First-principles data

When CeZnSn in P6₃/mmc is calculated with r²SCAN, the ΔHf is -0.7 eV per atom.